Relaxed structures from a DFT study of these cases:
- a Ga vacancy with added 2 H near the interface of Al2O3 on GaN(0001)
- a Ga vacancy near the interface of Al2O3 on GaN(0001)

They can include metastable forms and reference structures, such as a clean host or a free molecule. Learned potentials proposed many of the starting structures, and made any amorphous part.

A periodic cell (Al52Ga74H6N75O79, net moment 1 μB), relaxed in r2SCAN:
286
Lattice="11.4785 0 0 -0.4415 11.47 0 -0.3313 -0.3754 23.6772" pbc="T T T"
N 7.862 5.5 0.037
N 0.794 10.09 0.032
N 8.741 2.461 0.107
N 2.526 4.009 0.076
N 10.953 4.789 0.128
N 6.964 8.556 0.148
N 6.539 0.177 0.225
N 0.336 1.692 0.186
N 4.748 6.267 0.166
N 1.684 7.065 0.247
N 3.906 9.368 0.188
N 10.046 7.835 0.289
N 9.155 10.891 0.283
Ga 5.16 1.488 0.672
Ga 2.159 2.199 0.7
Ga 7.355 3.741 0.675
Ga 2.546 10.631 0.742
Ga 8.299 0.736 0.847
Ga 10.474 3.011 0.77
Ga 4.312 4.472 0.752
Ga 1.226 5.247 0.802
Ga 9.575 6.008 0.806
Ga 6.555 6.753 0.772
Ga 3.482 7.575 0.817
Ga 0.343 8.36 0.831
Ga 5.671 9.833 0.823
Ga 10.967 11.342 0.794
Ga 8.684 9.085 0.884
N 5.186 1.451 2.659
N 2.111 2.213 2.667
N 10.5 2.981 2.718
N 7.394 3.736 2.672
N 4.305 4.498 2.712
N 1.227 5.271 2.74
N 6.528 6.794 2.729
N 2.541 10.631 2.704
N 10.954 11.384 2.734
N 8.286 0.702 2.772
N 9.611 6.022 2.753
N 3.436 7.569 2.75
N 0.354 8.338 2.764
N 8.722 9.097 2.804
N 5.65 9.864 2.757
Ga 3.432 0.948 3.336
Ga 5.638 3.224 3.333
Ga 6.506 0.194 3.365
Ga 0.354 1.708 3.354
Ga 8.725 2.493 3.37
Ga 2.547 3.986 3.363
Ga 10.943 4.757 3.386
Ga 7.837 5.506 3.36
Ga 4.76 6.281 3.361
Ga 1.673 7.051 3.392
Ga 10.058 7.81 3.389
Ga 6.954 8.575 3.402
Ga 3.871 9.363 3.365
Ga 0.796 10.12 3.396
Ga 9.176 10.893 3.388
N 6.515 0.191 5.313
N 3.423 0.953 5.293
N 0.346 1.709 5.309
N 8.738 2.48 5.325
N 5.64 3.236 5.293
N 2.536 3.997 5.32
N 10.943 4.758 5.336
N 7.843 5.525 5.309
N 4.754 6.299 5.312
N 1.662 7.052 5.335
N 10.06 7.815 5.337
N 6.962 8.595 5.342
N 3.869 9.362 5.312
N 0.783 10.116 5.339
N 9.178 10.892 5.332
Ga 5.185 1.459 5.945
Ga 4.31 4.511 5.933
Ga 11.383 -0.068 5.968
Ga 8.285 0.691 5.96
Ga 2.102 2.215 5.974
Ga 10.507 2.976 5.979
Ga 7.402 3.747 5.952
Ga 1.222 5.276 5.999
Ga 9.607 6.027 5.958
Ga 6.525 6.803 5.953
Ga 3.426 7.576 5.96
Ga 0.347 8.327 5.981
Ga 8.74 9.103 5.961
Ga 5.632 9.878 5.958
Ga 2.554 10.642 5.951
N -0.09 -0.072 7.916
N 8.291 0.679 7.913
N 5.176 1.464 7.891
N 2.093 2.216 7.936
N 10.514 2.967 7.941
N 7.408 3.749 7.901
N 4.305 4.524 7.876
N 9.601 6.023 7.905
N 6.536 6.824 7.897
N 3.416 7.589 7.901
N 0.342 8.327 7.936
N 8.756 9.105 7.909
N 5.632 9.893 7.905
N 2.551 10.646 7.89
N 1.209 5.283 7.961
Ga 8.734 2.464 8.537
Ga 5.626 3.247 8.505
Ga 4.756 6.318 8.498
Ga 10.055 7.797 8.534
Ga 6.975 8.626 8.513
Ga 3.861 9.371 8.536
Ga 0.794 10.109 8.525
Ga 6.508 0.214 8.554
Ga 3.424 0.945 8.572
Ga 0.343 1.681 8.62
Ga 2.557 4.003 8.556
Ga 10.909 4.765 8.585
Ga 7.837 5.536 8.556
Ga 9.193 10.889 8.568
Ga 1.668 7.081 8.652
N 5.626 3.266 10.433
N 4.788 6.336 10.419
N 6.996 8.675 10.449
N 0.875 10.316 10.435
N 6.488 0.26 10.505
N 3.414 0.952 10.528
N 8.735 2.463 10.476
N 2.586 3.991 10.518
N 7.811 5.537 10.522
N 9.977 7.73 10.483
N 3.868 9.382 10.479
N 9.216 10.893 10.523
N 0.336 1.65 10.62
N 10.879 4.756 10.566
N 1.704 7.054 10.577
H 10.932 7.943 10.785
Ga 7.384 3.727 11.048
Ga 1.224 5.289 11.032
Ga 10.47 2.943 11.134
Ga 4.367 4.575 11.062
Ga 6.508 6.878 11.068
Ga 3.447 7.591 11.088
Ga 8.768 9.128 11.103
Ga 5.639 9.928 11.058
Ga 8.278 0.683 11.172
Ga 5.151 1.538 11.171
Ga 2.119 2.226 11.185
Ga 2.595 10.633 11.205
Ga 9.529 5.994 11.28
Ga -0.534 11.285 11.312
H 0.763 8.031 12.607
H 8.331 0.617 12.706
O 6.603 7.389 12.836
O 7.312 3.358 12.872
O 4.786 4.773 12.913
O 1.102 4.969 12.868
O 3.895 7.513 12.895
O 9.11 8.945 12.924
O 5.354 10.002 12.88
O 4.778 1.934 12.956
O 1.836 2.389 13.036
O 10.384 2.967 13.079
O 9.048 6.122 13.143
O -0.214 10.654 13.073
O 2.573 10.828 13.088
O 0.26 7.763 13.396
Al 5.606 3.306 13.745
Al 8.159 7.667 13.667
Al 0.512 3.502 13.781
Al 5.311 8.385 13.803
Al 8.718 2.889 13.882
Al 4.067 6.068 13.909
Al 4.179 10.889 13.939
Al 0.88 6.231 14.062
Al 10.559 9.221 14.107
Al 1.141 11.154 14.298
Al 2.874 2.383 14.5
O 8.64 1.322 14.756
O 2.493 6.131 14.789
O -0.312 5.155 14.861
Al 9.337 5.717 14.923
O 6.98 8.622 14.856
O 5.527 0.469 15.021
O 4.133 3.579 14.999
O 4.264 9.417 14.975
O 0.393 0.802 15.128
O 5.106 6.859 15.063
O 9.648 7.618 15.112
O 3.037 0.734 15.222
O 6.645 2.971 15.231
O 8.956 4.002 15.185
O 9.437 10.251 15.227
O 1.387 3.122 15.35
O 0.712 9.669 15.256
Al 10.133 0.51 15.371
Al 7.014 1.174 15.6
O 7.537 5.937 15.67
Al 7.955 9.642 15.954
Al 6.511 7.319 16.13
Al 7.457 4.212 16.295
Al 4.49 0.836 16.507
Al 2.455 6.485 16.523
Al 0.639 1.965 16.622
O 7.248 11.094 16.568
Al 4.345 3.949 16.727
Al -0.162 5.051 16.658
Al 4.079 9.158 16.663
O 10.333 1.436 16.844
O 0.76 6.492 16.824
O 2.594 8.215 16.844
Al 0.987 9.108 16.894
O 9.735 5.824 16.975
Al 9.62 7.608 17.024
O 7.973 8.274 17.092
O 6.141 1.441 17.217
O 3.811 2.361 17.292
O 5.921 4.516 17.373
O 3.235 5.2 17.434
O 5.332 8.052 17.353
O 10.779 8.889 17.441
O 0.007 3.54 17.514
O 3.976 10.749 17.465
O 8.509 3.815 17.778
Al 9.565 2.452 18.031
Al 7.142 0.371 18.088
O 1.505 1.368 18.099
O 1.561 9.85 18.481
Al 9.058 5.357 18.703
O 8.495 1.186 18.762
Al 3.317 2.321 18.987
O 9.695 7.226 19.013
Al 5.074 7.676 19.069
Al 10.266 9.294 19.123
Al 1.53 -0.025 19.205
Al 5.893 4.639 19.202
O 8.678 10.12 19.35
O 5.903 10.795 19.258
O -0.632 11.011 19.315
Al 0.311 3.464 19.392
O 2.135 3.665 19.359
O 10.715 4.962 19.436
Al 2.929 5.314 19.378
O 4.649 6.011 19.427
O 1.668 6.638 19.439
O 3.747 8.809 19.427
Al 4.088 10.65 19.365
O 10.567 2.191 19.508
O 3.394 0.603 19.603
Al 9.862 0.495 19.682
O 4.811 3.272 19.676
O 7.535 5.208 19.707
Al 1.943 8.442 19.654
Al -0.198 6.665 19.824
O 6.501 8.093 19.939
Al 7.111 9.687 19.868
O 0.116 8.498 20.085
O 1.58 -0.282 21.137
O 6.732 2.086 21.341
O 0.532 3.626 21.314
O 3.041 5.14 21.301
O 3.976 10.62 21.326
O 9.321 0.627 21.413
O 3.403 2.287 21.549
O 5.805 4.773 21.533
O 2.04 8.644 21.473
Al 5.242 2.941 21.564
O 8.963 3.858 21.578
O 10.78 6.313 21.559
O 7.239 9.759 21.637
Al 3.163 0.458 21.679
Al 7.602 5.132 21.655
O 8.02 6.92 21.726
O 4.83 7.643 21.742
O 10.022 9.262 21.735
Al 0.475 9.591 21.765
Al 8.347 2.133 21.897
Al 2.233 3.644 21.867
Al 10.606 4.517 21.929
Al 6.631 8.069 21.89
Al 4.476 5.898 21.982
Al 3.664 9.003 22.013
Al 9.627 7.525 22.143
Al 8.762 10.477 22.144
H -0.017 1.297 22.842
H 6.243 -0.227 22.882
H 1.351 6.716 22.905
N 3.092 0.515 23.649
N 5.26 2.869 23.647

A periodic cell (Al52Ga74H6N75O79, net moment 1 μB), relaxed in r2SCAN:
286
Lattice="11.4785 0 0 -0.4415 11.47 0 -0.3313 -0.3754 23.6772" pbc="T T T"
N 7.86 5.498 0.037
N 0.794 10.088 0.034
N 8.74 2.459 0.109
N 2.525 4.008 0.074
N 10.953 4.787 0.124
N 6.963 8.555 0.148
N 6.54 0.174 0.226
N 0.336 1.689 0.185
N 4.749 6.265 0.168
N 1.685 7.063 0.249
N 3.905 9.365 0.188
N 10.044 7.834 0.291
N 9.154 10.89 0.282
Ga 5.161 1.485 0.67
Ga 2.159 2.197 0.696
Ga 7.355 3.74 0.675
Ga 4.312 4.468 0.749
Ga 2.545 10.628 0.742
Ga 8.3 0.734 0.849
Ga 10.475 3.01 0.768
Ga 1.225 5.244 0.799
Ga 9.575 6.005 0.803
Ga 6.556 6.752 0.773
Ga 3.482 7.573 0.818
Ga 0.343 8.357 0.831
Ga 5.671 9.83 0.823
Ga 10.966 11.339 0.794
Ga 8.684 9.085 0.884
N 5.19 1.446 2.658
N 2.115 2.207 2.664
N 10.504 2.976 2.716
N 7.399 3.733 2.672
N 4.311 4.493 2.709
N 1.231 5.267 2.74
N 9.614 6.019 2.75
N 6.535 6.791 2.73
N 2.545 10.626 2.704
N 10.956 11.379 2.735
N 8.29 0.696 2.773
N 3.441 7.565 2.753
N 0.358 8.333 2.764
N 8.726 9.093 2.803
N 5.655 9.859 2.757
Ga 3.437 0.943 3.334
Ga 5.644 3.219 3.332
Ga 6.511 0.189 3.366
Ga 0.357 1.704 3.351
Ga 8.729 2.488 3.369
Ga 2.553 3.98 3.356
Ga 10.944 4.753 3.384
Ga 7.844 5.503 3.363
Ga 4.769 6.275 3.356
Ga 1.677 7.048 3.391
Ga 10.061 7.806 3.388
Ga 6.962 8.572 3.407
Ga 3.877 9.36 3.364
Ga 0.799 10.116 3.396
Ga 9.18 10.887 3.393
N 6.523 0.185 5.314
N 3.432 0.946 5.292
N 0.353 1.702 5.306
N 8.744 2.472 5.324
N 5.65 3.229 5.291
N 2.548 3.986 5.314
N 10.946 4.753 5.334
N 7.856 5.52 5.312
N 4.769 6.292 5.308
N 1.671 7.045 5.338
N 10.069 7.81 5.334
N 6.976 8.59 5.347
N 3.88 9.359 5.311
N 0.79 10.111 5.339
N 9.185 10.882 5.336
Ga 5.194 1.452 5.945
Ga 4.322 4.503 5.926
Ga 3.445 7.571 5.94
Ga 2.561 10.635 5.95
Ga 11.389 -0.073 5.969
Ga 8.294 0.683 5.962
Ga 2.109 2.204 5.969
Ga 10.512 2.968 5.975
Ga 7.413 3.742 5.953
Ga 1.229 5.259 5.976
Ga 9.618 6.03 5.972
Ga 6.54 6.799 5.954
Ga 0.346 8.323 5.98
Ga 8.757 9.092 5.983
Ga 5.646 9.872 5.96
N -0.081 -0.079 7.916
N 8.299 0.671 7.915
N 5.185 1.457 7.891
N 2.101 2.204 7.932
N 10.521 2.955 7.934
N 7.42 3.744 7.902
N 4.32 4.517 7.871
N 1.223 5.258 7.944
N 9.62 6.026 7.914
N 6.554 6.819 7.897
N 3.445 7.58 7.888
N 0.359 8.319 7.936
N 8.785 9.091 7.926
N 5.646 9.884 7.908
N 2.559 10.639 7.891
Ga 8.741 2.454 8.539
Ga 5.642 3.239 8.504
Ga 2.576 3.984 8.538
Ga 4.783 6.307 8.488
Ga 1.692 7.055 8.524
Ga 7.001 8.622 8.527
Ga 3.876 9.37 8.53
Ga 0.798 10.103 8.525
Ga 6.519 0.207 8.556
Ga 3.433 0.937 8.571
Ga 0.348 1.673 8.62
Ga 10.908 4.752 8.572
Ga 7.857 5.534 8.562
Ga 9.202 10.877 8.578
Ga 10.086 7.787 8.654
N 5.629 3.26 10.432
N 4.788 6.333 10.413
N 0.877 10.321 10.438
N 6.489 0.259 10.508
N 3.415 0.949 10.53
N 8.736 2.451 10.478
N 2.598 3.992 10.505
N 10.874 4.74 10.548
N 7.807 5.522 10.523
N 1.758 6.997 10.508
N 7.003 8.678 10.458
N 3.868 9.387 10.477
N 9.217 10.885 10.528
N 0.339 1.651 10.618
N 10.069 7.737 10.558
H 1.011 7.645 10.773
Ga 1.204 5.21 11.01
Ga 10.465 2.936 11.136
Ga 7.392 3.72 11.051
Ga 4.381 4.568 11.064
Ga 6.529 6.88 11.07
Ga 3.517 7.608 11.093
Ga 8.839 9.078 11.093
Ga 5.658 9.927 11.064
Ga 8.285 0.666 11.178
Ga 5.156 1.535 11.175
Ga 2.12 2.221 11.184
Ga 9.536 6.049 11.248
Ga 2.595 10.636 11.219
Ga -0.54 11.284 11.313
H -0.201 7.718 12.431
H 8.322 0.619 12.713
O 1.079 5.023 12.847
O 6.591 7.391 12.842
O 7.306 3.357 12.876
O 4.78 4.781 12.911
O 3.887 7.517 12.895
O 5.338 10.006 12.879
O 4.766 1.946 12.955
O 1.833 2.44 13.026
O 9.091 8.98 12.952
O 10.386 2.986 13.082
O 9.043 6.139 13.145
O -0.234 10.706 13.09
O 2.566 10.838 13.093
O 0.173 7.798 13.335
Al 5.602 3.313 13.747
Al 8.152 7.683 13.67
Al 0.504 3.551 13.787
Al 5.307 8.393 13.81
Al 8.72 2.902 13.885
Al 4.051 6.07 13.911
Al 4.172 10.898 13.944
Al 0.848 6.296 14.032
Al 10.544 9.26 14.11
Al 1.136 11.146 14.308
Al 2.866 2.393 14.492
O 8.642 1.337 14.762
O 2.46 6.171 14.767
O -0.308 5.178 14.855
Al 9.321 5.733 14.922
O 6.961 8.63 14.865
O 5.529 0.478 15.019
O 4.119 3.6 14.995
O 4.255 9.426 14.977
O 5.085 6.863 15.068
O 9.598 7.625 15.136
O 3.042 0.742 15.214
O 0.41 0.787 15.176
O 6.634 2.979 15.235
O 8.947 4.018 15.186
O 0.697 9.632 15.238
O 9.432 10.27 15.249
O 1.381 3.13 15.341
Al 10.137 0.528 15.383
Al 7.014 1.183 15.601
O 7.518 5.942 15.689
Al 7.946 9.648 15.958
Al 6.495 7.326 16.137
Al 7.443 4.22 16.299
Al 4.489 0.847 16.505
Al 2.446 6.504 16.508
Al 0.641 1.993 16.634
O 7.239 11.102 16.568
Al 4.33 3.961 16.725
Al -0.158 5.087 16.655
Al 4.073 9.171 16.667
O 10.328 1.488 16.839
O 0.745 6.552 16.803
O 2.596 8.226 16.843
Al 0.964 9.072 16.887
O 9.732 5.831 16.985
Al 9.59 7.615 17.034
O 7.946 8.29 17.11
O 6.137 1.45 17.218
O 3.801 2.37 17.287
O 5.905 4.519 17.378
O 3.212 5.212 17.421
O 5.318 8.058 17.357
O 10.753 8.896 17.442
O 0.048 3.584 17.515
O 3.973 10.762 17.467
O 8.495 3.824 17.781
Al 9.531 2.456 18.041
Al 7.128 0.371 18.088
O 1.503 1.391 18.119
O 1.544 9.847 18.469
Al 9.05 5.363 18.709
O 8.484 1.182 18.765
Al 3.3 2.321 18.981
O 9.681 7.23 19.023
Al 5.063 7.679 19.071
Al 10.261 9.305 19.124
Al 1.527 -0.025 19.201
Al 5.881 4.638 19.204
O 5.898 10.794 19.26
O -0.637 11.023 19.308
Al 0.308 3.473 19.386
O 2.136 3.675 19.369
O 10.701 4.966 19.45
Al 2.917 5.323 19.378
O 4.636 6.012 19.422
O 1.653 6.643 19.433
O 3.737 8.814 19.428
O 8.675 10.127 19.361
Al 4.085 10.653 19.368
O 10.553 2.205 19.498
O 3.388 0.602 19.603
Al 9.857 0.502 19.685
O 4.806 3.267 19.677
O 7.524 5.209 19.71
Al 1.934 8.448 19.65
Al -0.211 6.672 19.83
O 6.493 8.092 19.94
Al 7.107 9.685 19.866
O 0.108 8.505 20.085
O 1.576 -0.285 21.136
O 6.73 2.085 21.341
O 0.527 3.623 21.312
O 3.031 5.149 21.304
O 3.971 10.621 21.328
O 9.321 0.632 21.415
O 5.797 4.772 21.532
O 2.035 8.643 21.471
O 3.398 2.286 21.551
Al 5.237 2.938 21.56
O 8.957 3.859 21.579
O 10.779 6.318 21.565
O 7.235 9.759 21.636
Al 3.158 0.457 21.678
Al 7.595 5.132 21.655
O 8.016 6.92 21.727
O 4.825 7.642 21.742
O 10.019 9.263 21.739
Al 0.471 9.59 21.767
Al 8.344 2.134 21.9
Al 2.229 3.645 21.861
Al 10.602 4.518 21.923
Al 6.627 8.069 21.89
Al 4.471 5.898 21.986
Al 3.659 9.002 22.012
Al 9.622 7.527 22.145
Al 8.758 10.479 22.142
H -0.018 1.294 22.841
H 6.244 -0.231 22.882
H 1.352 6.714 22.906
N 3.092 0.512 23.649
N 5.26 2.866 23.646

A periodic cell (Al52Ga74H6N75O79, charge +1), relaxed in r2SCAN:
286
Lattice="11.4785 0 0 -0.4415 11.47 0 -0.3313 -0.3754 23.6772" pbc="T T T"
N 7.861 5.501 0.045
N 0.793 10.093 0.035
N 8.74 2.463 0.107
N 2.525 4.009 0.087
N 10.952 4.793 0.116
N 6.964 8.557 0.15
N 6.539 0.179 0.224
N 0.336 1.694 0.185
N 4.75 6.267 0.162
N 1.685 7.068 0.248
N 3.906 9.37 0.184
N 10.045 7.836 0.291
N 9.151 10.892 0.281
Ga 5.158 1.488 0.663
Ga 2.159 2.198 0.691
Ga 7.354 3.742 0.663
Ga 4.311 4.475 0.744
Ga 2.544 10.63 0.731
Ga 8.3 0.739 0.837
Ga 10.474 3.018 0.753
Ga 1.221 5.25 0.789
Ga 9.577 6.01 0.793
Ga 6.553 6.755 0.762
Ga 3.484 7.578 0.803
Ga 0.342 8.364 0.821
Ga 5.671 9.835 0.81
Ga 10.964 11.343 0.782
Ga 8.684 9.087 0.875
N 5.189 1.453 2.66
N 2.114 2.214 2.668
N 10.505 2.986 2.713
N 7.399 3.74 2.673
N 4.309 4.501 2.712
N 1.23 5.276 2.739
N 6.533 6.797 2.728
N 3.44 7.571 2.747
N 2.544 10.633 2.703
N 10.956 11.388 2.731
N 8.29 0.705 2.77
N 9.616 6.026 2.751
N 0.358 8.341 2.763
N 8.726 9.1 2.803
N 5.654 9.867 2.752
Ga 3.437 0.948 3.328
Ga 0.357 1.71 3.345
Ga 5.645 3.225 3.324
Ga 4.767 6.282 3.349
Ga 6.512 0.196 3.357
Ga 8.732 2.495 3.36
Ga 2.551 3.987 3.351
Ga 10.946 4.76 3.378
Ga 7.845 5.508 3.351
Ga 1.677 7.056 3.385
Ga 10.063 7.814 3.379
Ga 6.96 8.579 3.393
Ga 3.876 9.366 3.353
Ga 0.799 10.124 3.386
Ga 9.181 10.895 3.381
N 6.521 0.2 5.309
N 3.428 0.961 5.29
N 0.351 1.717 5.307
N 8.746 2.488 5.32
N 5.648 3.244 5.289
N 2.543 4.003 5.314
N 10.948 4.767 5.336
N 7.854 5.534 5.306
N 4.764 6.306 5.306
N 1.669 7.062 5.34
N 10.068 7.826 5.335
N 6.969 8.604 5.338
N 3.875 9.372 5.305
N 0.788 10.128 5.335
N 9.183 10.9 5.331
Ga 5.19 1.468 5.941
Ga 7.411 3.757 5.946
Ga 4.317 4.519 5.923
Ga 6.535 6.813 5.944
Ga 3.441 7.588 5.942
Ga 5.638 9.889 5.95
Ga 2.558 10.65 5.947
Ga 11.387 -0.058 5.969
Ga 8.29 0.702 5.955
Ga 2.106 2.222 5.97
Ga 10.511 2.984 5.977
Ga 1.228 5.279 5.984
Ga 9.615 6.042 5.959
Ga 0.347 8.346 5.974
Ga 8.745 9.113 5.961
N -0.085 -0.052 7.917
N 8.3 0.692 7.907
N 5.183 1.475 7.886
N 2.1 2.228 7.93
N 10.525 2.982 7.937
N 7.423 3.762 7.893
N 4.316 4.534 7.867
N 9.618 6.045 7.909
N 6.552 6.832 7.887
N 3.44 7.598 7.891
N 0.357 8.349 7.94
N 8.768 9.114 7.91
N 5.64 9.902 7.896
N 2.561 10.662 7.884
N 1.223 5.29 7.956
Ga 8.745 2.473 8.542
Ga 5.645 3.256 8.502
Ga 4.783 6.32 8.491
Ga 6.984 8.636 8.512
Ga 3.873 9.391 8.535
Ga 6.52 0.223 8.552
Ga 3.432 0.959 8.582
Ga 0.356 1.696 8.637
Ga 2.577 4.003 8.555
Ga 10.915 4.775 8.589
Ga 7.855 5.546 8.562
Ga 1.692 7.087 8.555
Ga 10.071 7.818 8.562
Ga 0.811 10.143 8.565
Ga 9.201 10.9 8.577
N 5.639 3.283 10.419
N 4.803 6.339 10.408
N 6.975 8.686 10.438
N 0.865 10.298 10.447
N 6.495 0.272 10.494
N 3.42 0.982 10.53
N 8.744 2.477 10.474
N 2.6 4.01 10.514
N 7.826 5.547 10.515
N 1.782 7.016 10.527
N 9.955 7.749 10.502
N 3.856 9.405 10.476
N 9.216 10.907 10.52
N 0.349 1.677 10.621
N 10.882 4.773 10.559
H 1.147 7.697 10.947
H 10.818 8.068 10.943
Ga 7.394 3.743 11.062
Ga 4.384 4.579 11.084
Ga 1.216 5.237 11.055
Ga 6.53 6.884 11.087
Ga 3.543 7.618 11.113
Ga 8.726 9.154 11.123
Ga 5.635 9.948 11.064
Ga 8.283 0.696 11.177
Ga 5.169 1.551 11.174
Ga 2.125 2.243 11.235
Ga 10.467 2.955 11.163
Ga 2.549 10.652 11.224
Ga 9.529 6.014 11.326
Ga -0.518 11.277 11.313
H 8.312 0.629 12.708
O 6.631 7.398 12.839
O 4.82 1.967 12.928
O 7.322 3.387 12.877
O 4.78 4.794 12.913
O 1.091 5.055 12.867
O 3.907 7.501 12.899
O 9.097 8.972 12.916
O 5.363 9.981 12.875
O 1.831 2.492 13.069
O 10.379 3.021 13.079
O 9.025 6.103 13.144
O -0.209 10.754 13.081
O 2.591 10.888 13.088
O 0.184 7.843 13.427
Al 8.19 7.683 13.702
Al 5.608 3.327 13.755
Al 0.478 3.624 13.83
Al 5.331 8.362 13.826
Al 8.716 2.897 13.901
Al 4.023 6.06 13.946
Al 4.192 10.859 13.931
Al 0.823 6.388 14.017
Al 10.66 9.22 14.013
Al 1.154 11.224 14.317
Al 2.816 2.46 14.573
O 8.646 1.313 14.74
O -0.316 5.183 14.846
O 2.441 6.166 14.799
Al 9.308 5.71 14.944
O 6.968 8.618 14.871
O 5.512 0.464 15.001
O 4.12 3.636 15.001
O 4.255 9.4 14.969
O 0.383 0.866 15.124
O 5.103 6.854 15.058
O 9.518 7.566 15.14
O 3.009 0.803 15.239
O 6.644 2.96 15.228
O 8.964 3.987 15.215
O 9.475 10.22 15.205
O 0.766 9.77 15.287
Al 10.136 0.484 15.366
O 1.345 3.19 15.404
Al 7.014 1.151 15.584
O 7.499 5.899 15.703
Al 7.989 9.623 15.948
Al 6.506 7.31 16.147
Al 7.447 4.188 16.324
Al 4.482 0.838 16.494
Al 2.404 6.473 16.541
O 7.267 11.084 16.545
Al 0.603 1.961 16.641
Al -0.179 5.01 16.641
Al 4.343 3.97 16.74
Al 4.051 9.14 16.657
O 10.317 1.375 16.871
O 0.743 6.412 16.941
O 2.557 8.208 16.859
Al 0.986 9.165 16.899
O 9.722 5.794 16.993
Al 9.599 7.583 17.032
O 7.955 8.278 17.123
O 6.136 1.417 17.199
O 3.811 2.373 17.277
O 5.915 4.499 17.396
O 3.242 5.215 17.449
O 5.306 8.037 17.355
O 10.781 8.865 17.426
O 3.953 10.744 17.449
O -0.077 3.506 17.537
O 8.491 3.788 17.803
Al 9.569 2.437 18.037
Al 7.147 0.353 18.069
O 1.507 1.391 18.119
O 1.561 9.867 18.498
Al 9.053 5.335 18.71
O 8.481 1.173 18.772
Al 3.277 2.315 18.956
O 9.694 7.213 19.018
Al 5.061 7.669 19.07
Al 10.267 9.285 19.104
Al 1.519 -0.018 19.22
Al 5.882 4.629 19.214
O 5.896 10.777 19.236
Al 4.079 10.65 19.347
O -0.636 11.004 19.307
Al 0.293 3.445 19.409
O 2.115 3.669 19.358
Al 2.918 5.312 19.382
O 3.74 8.808 19.44
O 8.68 10.107 19.366
O 10.555 2.17 19.532
O 10.693 4.938 19.496
O 4.642 6.007 19.459
O 1.671 6.638 19.477
O 3.389 0.608 19.608
Al 9.85 0.478 19.682
O 4.788 3.266 19.68
O 7.525 5.202 19.717
Al 1.936 8.442 19.655
Al -0.196 6.659 19.817
O 6.492 8.081 19.942
Al 7.104 9.674 19.855
O 0.108 8.501 20.084
O 1.568 -0.271 21.147
O 0.53 3.6 21.332
O 3.032 5.129 21.313
O 3.976 10.626 21.327
O 9.313 0.621 21.419
O 6.718 2.074 21.356
Al 5.227 2.933 21.545
O 5.802 4.761 21.542
O 2.031 8.654 21.479
O 3.401 2.283 21.572
O 8.952 3.853 21.587
Al 7.597 5.128 21.642
O 10.792 6.323 21.569
O 7.229 9.754 21.632
Al 3.163 0.458 21.666
O 8.019 6.916 21.734
O 4.826 7.643 21.754
O 10.022 9.261 21.752
Al 0.465 9.592 21.754
Al 8.342 2.127 21.885
Al 2.229 3.636 21.869
Al 10.601 4.521 21.894
Al 6.627 8.065 21.879
Al 4.474 5.894 21.964
Al 3.661 9.006 21.998
Al 9.628 7.525 22.136
Al 8.753 10.47 22.135
H -0.014 1.3 22.84
H 6.241 -0.223 22.879
H 1.347 6.719 22.904
N 3.092 0.514 23.654
N 5.259 2.869 23.658
